formula, space group, method, result
La9AlGe3S21, R3, r2SCAN, ∂Eg/∂p -26.1 meV/GPa; calculated V(dE_g/dV) 1.65 eV; B 63.2 GPa
Ba₆P₂I₃Cl, "C2/m, No. 12", r2SCAN+rVV10, NN Ba–P separation 3.15 Å; NN Ba–Cl separation 3.26 Å; NN Ba–I separation 3.51 Å
Cs₃InBi₂, "Ibam, No. 72", r2SCAN+rVV10, Vzz at the In nucleus -0.49 ×10²¹ V/m²; electric field gradient asymmetry η at the indium nucleus 0.95; magnitude of the In quadrupole coupling constant 9.18 MHz; highest NQR transition frequency for In 1.41 MHz; Vzz at the Bi nucleus -61.7 ×10²¹ V/m²; electric field gradient asymmetry η at the bismuth nucleus 0.14
CaAgGa₄, "Cmcm, No. 63", r2SCAN, hyperbolic bandwidth 0.00 eV; interband ε2 averaged over 800–2500 nm 74